Simulation summary

[DD-PBE0 on HSE06 geometries] 3C-SiC (space group F-43m), vacancy of Si, 3C polytype, charge +1, spin 1/2, about C2v symmetry, nucleus: C with 4 Si at 1.88 to 1.89 Å, 2.93 Å from the atom with the most spin, mean of 2 alike (remark: a lower, rearranged state exists; the state is in doubt; may be spin-contaminated): isotropic ¹³C hyperfine coupling a = 15.0 MHz, axial ¹³C hyperfine coupling b (A∥ = a + 2b) = 4.25 MHz, net spin on the atom (in its Voronoi cell) = 0.039 electrons
[PBEsol on HSE06 geometries] carbon (space group Fd-3m, #227), substitutional F (FC), charge 0, spin 3/2, about C3v symmetry, nucleus: C with 4 C at 1.54 to 1.55 Å, 2.52 Å from the atom with the most spin, mean of 3 alike (remark: a state with opposed spins is lower; not HSE06's ground state): isotropic ¹³C hyperfine coupling a = 7.27 MHz, axial ¹³C hyperfine coupling b (A∥ = a + 2b) = -0.45 MHz, net spin on the atom (in its Voronoi cell) = 0.020 electrons